Simulation summary

The reaction O-H* + Ru(EtCp)2 → O-Ru(EtCp)* + EtCpH (Ru(EtCp)2 = bis(ethylcyclopentadienyl)ruthenium) at a full inhibitor layer of bis(dimethylamino)dimethylsilane (bound by SiMe2(NMe2)2 + H* → SiC4H12N* + C2H7N; 0.7 per nm²) on methylated amorphous SiO₂ as a model for SiOCH, with 2.8 Si–CH₃ nm⁻² and 1.4 OH nm⁻² (1.45 nm² cell, gas at 10 Pa) was studied in transition-state theory on r2SCAN+rVV10 (remark: not checked against measurements; one patch of a glass that a learned potential made; the slab may have a lower form; with estimated vibrations), where its Arrhenius activation energy for desorption of the gaseous product at 250 °C equals 1.34 eV, its log10(ν_des / s⁻¹) of the gaseous product at 250 °C equals 19.2 and its base-10 logarithm of the product desorption rate constant in s⁻¹ at 250 °C equals 6.3.
Within transition-state theory on optB88-vdW//r2SCAN+rVV10, the reaction Si-H* + aniline → Si-NHPh* + H2 on β-Si₃N₄(0001) with 6.0 Si-H/nm² and 6.0 NH/nm² (1.50 nm² cell, gas at 10 Pa) (remark: not checked against measurements) is found to have an Arrhenius activation energy for desorption of the gaseous product at 250 °C of 0.03 eV and a base-10 logarithm of the product desorption rate constant in s⁻¹ at 250 °C of 12.6.
Within transition-state theory on optB88-vdW//r2SCAN+rVV10, the reaction C4H9S* + H2O → BuSH + OH* at a full inhibitor layer of butanethiol (bound by BuSH → C4H9S* + ½ H2; 5.7 per nm²) on bare Ru(0001) surface (1.57 nm² cell, gas at 10 Pa) (remark: r2SCAN+rVV10 missed its lab check on layers' densities and losses) is found to have an Arrhenius activation energy for desorption of the gaseous product at 250 °C of 1.20 eV and a base-10 logarithm of the product desorption rate constant in s⁻¹ at 250 °C of 7.8.
Within transition-state theory on r2SCAN+rVV10, the reaction CH3S* + H* → MeSH at a full inhibitor layer of methanethiol (bound by MeSH + OH* → CH3S* + H2O; 4.5 per nm²) on amorphous Al2O3 with 7.2 OH per nm² (1.11 nm² cell) (remark: this method missed its lab check on layers' densities and losses; one patch of a glass that a learned potential made; the slab has a lower form; with estimated vibrations) is found to have an Arrhenius activation energy for desorption of the gaseous product at 250 °C of 0.97 eV, a log10(ν_des / s⁻¹) of the gaseous product at 250 °C of 17.0 and a base-10 logarithm of the product desorption rate constant in s⁻¹ at 250 °C of 7.6.
Within transition-state theory on optB88-vdW//r2SCAN+rVV10, the reaction O-H* + Si(nPr)(OMe)3 → O-Si(nPr)(OMe)2* + MeOH (Si(nPr)(OMe)3 = trimethoxy(propyl)silane) on Cu native-oxide surrogate, Cu₂O(100) with 5.6 bridging OH per square nanometer (1.43 nm² cell, gas at 10 Pa) (remark: not checked against measurements) is found to have an Arrhenius activation energy for desorption of the gaseous product at 250 °C of 0.51 eV and a base-10 logarithm of the product desorption rate constant in s⁻¹ at 250 °C of 11.5.
Within transition-state theory on HSE06-D3(BJ)//r2SCAN+rVV10, the reaction Si-H* + RuCp2 → Si-Ru(C5H5)* + CpH (RuCp2 = bis(cyclopentadienyl)ruthenium) on H-terminated Si(100)-(2×1), one H per surface dimer atom (1.18 nm² cell, gas at 10 Pa) (remark: not checked against measurements) is found to have an Arrhenius activation energy for desorption of the gaseous product at 250 °C of 0.63 eV and a base-10 logarithm of the product desorption rate constant in s⁻¹ at 250 °C of 12.1.
Within transition-state theory on optB88-vdW//r2SCAN+rVV10, the reaction OH* + benzotriazole → C6H4N3* + H2O on a-HfO₂ with an OH site density of 6.7 sites/nm² (1.19 nm² cell, gas at 10 Pa) (remark: not checked against measurements; one patch of a glass that a learned potential made; other bonds change too) is found to have an Arrhenius activation energy for desorption of the gaseous product at 250 °C of 1.75 eV and a base-10 logarithm of the product desorption rate constant in s⁻¹ at 250 °C of 0.0.
The reaction O-[C3H9Si]* + Ru(EtCp)2 → O-Ru(EtCp)* + [C3H9Si]EtCp (Ru(EtCp)2 = bis(ethylcyclopentadienyl)ruthenium) at a full inhibitor layer of (dimethylamino)trimethylsilane (bound by SiMe3(NMe2) + H* → SiC3H9* + C2H7N; 3.4 per nm²) on amorphous TiO2 with 4.1 OH per nm² (1.46 nm² cell, gas at 10 Pa) was studied in transition-state theory on ωB97M-V//r2SCAN+rVV10 (remark: not checked against measurements; one patch of a glass that a learned potential made; with estimated vibrations), where its Arrhenius activation energy for desorption of the gaseous product at 250 °C equals 1.07 eV and its base-10 logarithm of the product desorption rate constant in s⁻¹ at 250 °C equals 7.8.
Within transition-state theory on r2SCAN+rVV10, the reaction OH* + aniline → NHPh* + H2O on Si0.5Ge0.5(100), with OH on each dimer's Si and H on its Ge, on alternate sides of the row (1.22 nm² cell, gas at 10 Pa) (remark: not checked against measurements; one random arrangement of the alloy; with estimated vibrations) is found to have an Arrhenius activation energy for desorption of the gaseous product at 250 °C of 0.58 eV, a log10(ν_des / s⁻¹) of the gaseous product at 250 °C of 16.4 and a base-10 logarithm of the product desorption rate constant in s⁻¹ at 250 °C of 10.8.
The reaction Mo(MeCp)(CO)2(NO) → Mo(MeCp)(CO)(NO)* + CO (Mo(MeCp)(CO)2(NO) = dicarbonyl(methylcyclopentadienyl)(nitrosyl)molybdenum) on AlN(0001), with NH2 on three in four of the top Al atoms and NH3 on the rest (1.00 nm² cell, gas at 10 Pa) was studied in transition-state theory on ωB97M-V//r2SCAN+rVV10 (remark: not checked against measurements; the polar slab has an unscreened field), where its Arrhenius activation energy for desorption of the gaseous product at 250 °C equals 0.11 eV and its base-10 logarithm of the product desorption rate constant in s⁻¹ at 250 °C equals 12.6.
Within transition-state theory on ωB97M-V//r2SCAN+rVV10, the reaction C3H9OSi* + H* → C3H10OSi at a full inhibitor layer of (dimethylamino)trimethylsilane (bound by SiMe3(NMe2) + H* → SiC3H9* + C2H7N; 3.4 per nm²) on a-InGaZnO₄ with an OH site density of 6.9 sites/nm² (1.16 nm² cell) (remark: r2SCAN+rVV10 missed its lab check on layers' densities and losses; one patch of a glass that a learned potential made; the slab has a lower form) is found to have an Arrhenius activation energy for desorption of the gaseous product at 250 °C of 1.48 eV and a base-10 logarithm of the product desorption rate constant in s⁻¹ at 250 °C of 3.7.
The reaction O-H* + Hf(NMe2)4 → O-Hf(NMe2)3* + HNMe2 (Hf(NMe2)4 = tetrakis(dimethylamido)hafnium) at a full inhibitor layer of butanethiol (bound by BuSH + OH* → C4H9S* + H2O; 4.1 per nm²), less one molecule per cell, on amorphous MoO3 with 4.1 OH per nm² (a model of molybdenum's native oxide) (1.46 nm² cell, gas at 10 Pa) was studied in transition-state theory on HSE06-D3(BJ)//r2SCAN+rVV10 (remark: not checked against measurements; an upper limit; one patch of a glass that a learned potential made; with estimated vibrations), where its Arrhenius activation energy for desorption of the gaseous product at 250 °C equals 0.81 eV, its base-10 logarithm of the product desorption rate constant in s⁻¹ at 250 °C equals 10.9 and its log10 of the reaction probability at 250 °C equals 0.0.
The reaction O-H* + HfCl4 → O-HfCl3* + HCl at a full inhibitor layer of bis(dimethylamino)dimethylsilane (bound by SiMe2(NMe2)2 + 2 H* → SiC4H13N* + C2H7N; 2.0 per nm²), less one molecule per cell, on a-WO₃ with 4.1 OH/nm² (W native oxide model) (1.46 nm² cell, gas at 10 Pa) was studied in transition-state theory on optB88-vdW//r2SCAN+rVV10 (remark: not checked against measurements; one patch of a glass that a learned potential made; with estimated vibrations), where its Arrhenius activation energy for desorption of the gaseous product at 250 °C equals 0.44 eV and its base-10 logarithm of the product desorption rate constant in s⁻¹ at 250 °C equals 11.7.
Within transition-state theory on rev-vdW-DF2//r2SCAN+rVV10, the reaction [C6H6N]* + HfCp2Cl2 → Cl* + [C6H6N]Hf(C5H5)2Cl (HfCp2Cl2 = dichlorobis(cyclopentadienyl)hafnium) at a full inhibitor layer of aniline (bound by aniline → C6H6N* + ½ H2; 5.4 per nm²), less one molecule per cell, on bare Cu(111) surface (1.48 nm² cell, gas at 10 Pa) (remark: not checked against measurements; a surface atom is drawn up, over an unknown barrier; with estimated vibrations) is found to have an Arrhenius activation energy for desorption of the gaseous product at 250 °C of 1.16 eV and a base-10 logarithm of the product desorption rate constant in s⁻¹ at 250 °C of 7.5.
Within transition-state theory on rev-vdW-DF2//r2SCAN+rVV10, the reaction O-H* + Ru(EtCp)2 → O-Ru(EtCp)* + EtCpH (Ru(EtCp)2 = bis(ethylcyclopentadienyl)ruthenium) at a full inhibitor layer of aniline (bound by aniline + OH* → C6H6N* + H2O; 3.9 per nm²), less one molecule per cell, on a-Ta₂O₅ with an OH site density of 4.7 sites/nm² (1.27 nm² cell, gas at 10 Pa) (remark: not checked against measurements; one patch of a glass that a learned potential made; the slab has a lower form; with estimated vibrations) is found to have an Arrhenius activation energy for desorption of the gaseous product at 250 °C of 1.59 eV and a base-10 logarithm of the product desorption rate constant in s⁻¹ at 250 °C of 4.4.
Within transition-state theory on optB88-vdW//r2SCAN+rVV10, the reaction O-H* + HfCp2Cl2 → O-Hf(C5H5)2Cl* + HCl (HfCp2Cl2 = dichlorobis(cyclopentadienyl)hafnium) on TiN(111) capped by 1 ML O in the next-layer N positions, with one in three O bearing H (0.93 nm² cell, gas at 10 Pa) (remark: not checked against measurements) is found to have an Arrhenius activation energy for desorption of the gaseous product at 250 °C of 0.42 eV and a base-10 logarithm of the product desorption rate constant in s⁻¹ at 250 °C of 11.1.